## bare TiN(100), ordered monolayer of the phosphonic acid C4H11O3P (R-PO(OH)2 → RPO3H* + ½ H2, R = butyl), 4.48 molecules per nm², 2 per cell
rev-vdW-DF2 results
remark: not checked against measurements
energy of reaction per attached molecule starting from the unfunctionalised substrate and the gas (negative if downhill): -3.30 eV
areal reaction energy ΔE/A (uncoated surface and gas as reference, ΔE < 0 favorable): -14.8 eV/nm²
bare-substrate work function: 3.19 eV